LAK on r2SCAN geometries gives an In atom (with a share of the trapped electrons; neighbours O at 2.17, 2.23, 2.35 and 2.37 Å; nearest metal Ga at 2.71 Å; 1.99 Å from the defect) at an O vacancy (charge 0; the missing O was bonded to 1 In and 2 Ga; nearest metals Ga at 1.7 Å, In at 2.0 Å, Ga at 2.1 Å, Ga at 3.0 Å and Zn at 3.3 Å) in amorphous InGaZnO4 (cooled at 270 K/ps) (remark: such values missed their lab check, which had only other elements; a learned potential made the glass) a quadrupole coupling C_Q of ¹¹⁵In of 251 MHz and a field-gradient asymmetry η of 0.36.